DFT results

With GGA-PBEsol, we obtain for the Se_{I} defect in CsICl2 (R-3m) (1 of 8 replaced) a net spin magnetization integrated over the cell of 1 μ_B and a maximum site-projected spin moment of 0.302 μ_B.

With GGA-PBEsol, we obtain for the Ge_{Ga} defect (site 1 of 2) in Al3Ga2InN6 (P3m1) (1 of 6 replaced) (remark: doubtful) a net spin magnetization integrated over the cell of 0.117 μ_B and a maximum site-projected spin moment of 0.007 μ_B.

Calculations on the Cl_{O} defect (site 4 of 5) in La2Si2O7 (P21/m) (1 of 28 replaced) with r²SCAN yield a net spin magnetization integrated over the cell of 1 μ_B and a maximum site-projected spin moment of 0.116 μ_B.

With GGA-PBE, we obtain for Ga substituting for Cd in MgCdZnO3 (P-3m1) (25% Ga) (remark: doubtful) a net spin magnetization integrated over the cell of 0.184 μ_B and a maximum site-projected spin moment of 0.050 μ_B.